DFT results

r²SCAN+D3(BJ)-ATM gives a neutral N vacancy in Zr8ZnN4 (space group P-1, No. 2) (26-atom cell) a near-Fermi-level density of states (DOS, window half-width ≈ 0.4 eV) of 0.621 states/eV per atom.